First-principles data

At the HSE06+rVV10 on r²SCAN+rVV10 geometries level, Co adatom on a free-standing 1T-PtS2 monolayer with a nearest-neighbour S divacancy across the layer, one vacancy in the top and one in the bottom face (remark: not checked against measurements; the saddle is unconfirmed; the empty opening is metastable; assumes that the spin changes freely; leaving the opening costs more) shows a trans-sheet penetration energy barrier measured from the as-landed position of 0.70 eV.
According to rev-vdW-DF2 on r²SCAN+rVV10 geometries, one Au atom on free-standing monolayer InSe with one Se vacancy in the upper face (remark: not checked against measurements) has an activation energy for passing through the sheet from above, starting from the landing site of 1.79 eV and a permeation barrier through the sheet from the lower side, relative to the adsorption site where the atom lands of 0.07 eV.
According to r²SCAN+rVV10, single Fe atom on free-standing graphene with a C monovacancy (remark: not checked against measurements; an electronic state is unsure; leaving the opening costs more) has a trans-sheet penetration energy barrier measured from the as-landed position of 2.53 eV.
At the RPBE on r²SCAN+rVV10 geometries level, Mo adatom on a free-standing 1T-PtS2 monolayer with a nearest-neighbour S divacancy across the layer, one vacancy in the top and one in the bottom face (remark: not checked against measurements; the empty opening is metastable; a trap on the path costs more to leave; assumes that the spin changes freely; leaving the opening costs more) shows a trans-sheet penetration energy barrier measured from the as-landed position of 1.21 eV.
According to rev-vdW-DF2 on r²SCAN+rVV10 geometries, single gold adatom on suspended monolayer MoTe2 (1H polytype) without defects (remark: not checked against measurements) has a trans-sheet penetration energy barrier measured from the as-landed position of 2.25 eV.
According to rev-vdW-DF2 on r²SCAN+rVV10 geometries, one Ga atom on free-standing graphene with a divacancy whose 4 rim atoms are replaced by O (remark: not checked against measurements) has a trans-sheet penetration energy barrier measured from the as-landed position of 1.93 eV.
At the HSE06+rVV10 on r²SCAN+rVV10 geometries level, one Ni atom on free-standing monolayer 1H-WS2 with two neighbouring empty S columns (remark: not checked against measurements) shows a trans-sheet penetration energy barrier measured from the as-landed position of 2.22 eV.
At the rev-vdW-DF2 on r²SCAN+rVV10 geometries level, lone gold adatom on suspended monolayer graphene with a subnanometre one-ring pore (six C atoms removed) whose 6 edge atoms are each capped by one fluorine atom (remark: not checked against measurements) shows a trans-sheet penetration energy barrier measured from the as-landed position of 1.79 eV.
At the r²SCAN+rVV10 level, lone silver adatom on suspended monolayer graphene with a subnanometre one-ring pore (six C atoms removed) whose 6 edge atoms are each capped by one hydrogen atom (remark: not checked against measurements) shows a trans-sheet penetration energy barrier measured from the as-landed position of 1.30 eV.
At the HSE06+rVV10 on r²SCAN+rVV10 geometries level, one Mo atom on free-standing monolayer 1H-WSe2 with O in place of one Se of the upper face (remark: not checked against measurements; assumes that the spin changes freely) shows an activation energy for passing through the sheet from above, starting from the landing site of 1.05 eV and a permeation barrier through the sheet from the lower side, relative to the adsorption site where the atom lands of 0.91 eV.
According to r²SCAN+rVV10, isolated Na atom on free-standing monolayer h-BN with a four-atom hole (one N and its 3 neighbours) passivated by one H on each of its 6 rim atoms (remark: not checked against measurements) has a trans-sheet penetration energy barrier measured from the as-landed position of 1.21 eV.
According to r²SCAN+rVV10, single Ru atom on freestanding monolayer 1H-MoSe2 with a V_Mo defect (remark: not checked against measurements; the atom falls into the opening, which then holds it; a hop in from further out wasn't calculated; leaving the opening costs more) has a trans-sheet penetration energy barrier measured from the as-landed position of 0.00 eV.
At the rev-vdW-DF2 on r²SCAN+rVV10 geometries level, Ag/1H-MoS2 monolayer with one upper-face S monovacancy (one Ag atom, no substrate) (remark: not checked against measurements) shows an activation energy for passing through the sheet from above, starting from the landing site of 6.09 eV and a permeation barrier through the sheet from the lower side, relative to the adsorption site where the atom lands of 4.66 eV.
At the r²SCAN+rVV10 level, lone molybdenum adatom on suspended monolayer graphene with a subnanometre one-ring pore (six C atoms removed) whose 6 edge atoms are each capped by one hydrogen atom (remark: not checked against measurements; assumes that the spin changes freely) shows a trans-sheet penetration energy barrier measured from the as-landed position of 2.98 eV.
According to r²SCAN+rVV10, single Ir atom on freestanding monolayer 1H-WS2 with one W and three adjacent S atoms removed from the upper face (remark: not checked against measurements; the atom falls into the opening, which then holds it; leaving the opening costs more) has an activation energy for passing through the sheet from above, starting from the landing site of 0.00 eV and a permeation barrier through the sheet from the lower side, relative to the adsorption site where the atom lands of 0.00 eV.
According to HSE06+rVV10 on r²SCAN+rVV10 geometries, one Mo atom on free-standing monolayer 1H-MoS2 with a vacancy of one Mo and three of its S neighbours (cut from the upper face) (remark: not checked against measurements; a lower path may be missing; leaving the opening costs more) has an activation energy for passing through the sheet from above, starting from the landing site of 1.26 eV and a permeation barrier through the sheet from the lower side, relative to the adsorption site where the atom lands of 1.37 eV.
At the RPBE on r²SCAN+rVV10 geometries level, one Mn atom on free-standing pristine monolayer h-BN, at 4% biaxial tension (remark: not checked against measurements; assumes that the spin changes freely) shows a trans-sheet penetration energy barrier measured from the as-landed position of 4.95 eV.
According to RPBE on r²SCAN+rVV10 geometries, one indium atom on free-standing monolayer 1H-MoS2 with oxygen in place of one sulfur of the upper face (remark: not checked against measurements) has an activation energy for passing through the sheet from above, starting from the landing site of 7.29 eV and a permeation barrier through the sheet from the lower side, relative to the adsorption site where the atom lands of 7.06 eV.
At the HSE06+rVV10 on r²SCAN+rVV10 geometries level, one hafnium adatom on free-standing graphene bearing a Stone-Wales defect (remark: not checked against measurements) shows a trans-sheet penetration energy barrier measured from the as-landed position of 3.76 eV.
According to r²SCAN+rVV10, a single Se atom on freestanding graphene with one C monovacancy (remark: r2SCAN+rVV10 missed the one such barrier measured; only between two bound sites, not for getting free) has an energy barrier from its landing spot through the sheet to the opposite side of 3.98 eV.
According to rev-vdW-DF2 on r²SCAN+rVV10 geometries, Al/1H-WSe2 monolayer with one upper-face Se monovacancy (one Al atom, no substrate) (remark: not checked against measurements; assumes that the spin changes freely) has an activation energy for passing through the sheet from above, starting from the landing site of 3.17 eV and a permeation barrier through the sheet from the lower side, relative to the adsorption site where the atom lands of 2.31 eV.
At the rev-vdW-DF2 on r²SCAN+rVV10 geometries level, a lone Cu atom on free-standing graphene with a single C vacancy, strained by +6% biaxially (remark: not checked against measurements; leaving the opening costs more) shows a trans-sheet penetration energy barrier measured from the as-landed position of 0.23 eV.
At the rev-vdW-DF2 on r²SCAN+rVV10 geometries level, one Ta atom on free-standing pristine monolayer InSe (remark: not checked against measurements; the atom pulls one of the sheet's from its place) shows a trans-sheet penetration energy barrier measured from the as-landed position of 1.12 eV.
According to RPBE on r²SCAN+rVV10 geometries, one Cu atom on free-standing monolayer 1H-WS2 with two neighbouring empty S columns (remark: not checked against measurements) has a trans-sheet penetration energy barrier measured from the as-landed position of 2.36 eV.
At the HSE06+rVV10 on r²SCAN+rVV10 geometries level, one Sn atom on free-standing monolayer h-BN with a six-atom hole (one ring) (remark: not checked against measurements; leaving the opening costs more; this method shows no barrier at that structure) shows a trans-sheet penetration energy barrier measured from the as-landed position of -0.02 eV.
At the rev-vdW-DF2 on r²SCAN+rVV10 geometries level, In/1H-MoTe2 monolayer with one upper-face Te monovacancy (one In atom, no substrate) (remark: not checked against measurements; assumes that the spin changes freely) shows an activation energy for passing through the sheet from above, starting from the landing site of 3.49 eV and a permeation barrier through the sheet from the lower side, relative to the adsorption site where the atom lands of 2.69 eV.
According to rev-vdW-DF2 on r²SCAN+rVV10 geometries, one Sb atom on free-standing monolayer 1T-PtS2 with two S vacancies, one in each face and as close as they can be (remark: not checked against measurements; the empty opening is metastable; leaving the opening costs more) has a trans-sheet penetration energy barrier measured from the as-landed position of 1.73 eV.
According to RPBE on rev-vdW-DF2 geometries, single palladium adatom on suspended monolayer NbS2 (1H polytype) without defects (remark: not checked against measurements) has a trans-sheet penetration energy barrier measured from the as-landed position of 3.09 eV.
According to r²SCAN+rVV10, isolated Y atom on substrate-free 1H-MoTe2 single layer with a through-thickness Te divacancy, one Te atom missing from each face at the same lateral site (remark: not checked against measurements; a trap on the path costs more to leave; leaving the opening costs more) has a trans-sheet penetration energy barrier measured from the as-landed position of 0.89 eV.
According to rev-vdW-DF2 on r²SCAN+rVV10 geometries, one gold atom on free-standing monolayer 1H-MoSe2 with oxygen in place of one selenium of the upper face (remark: not checked against measurements) has an activation energy for passing through the sheet from above, starting from the landing site of 3.64 eV and a permeation barrier through the sheet from the lower side, relative to the adsorption site where the atom lands of 3.66 eV.
At the RPBE on r²SCAN+rVV10 geometries level, single Ta atom on freestanding monolayer 1H-WSe2 with one W and three adjacent Se atoms removed from the upper face (remark: not checked against measurements; leaving the opening costs more) shows a permeation barrier through the sheet from the lower side, relative to the adsorption site where the atom lands of 0.74 eV.
At the r²SCAN+rVV10 level, one Na atom on free-standing pristine monolayer 1H-MoSe2 (remark: not checked against measurements) shows a trans-sheet penetration energy barrier measured from the as-landed position of 5.74 eV.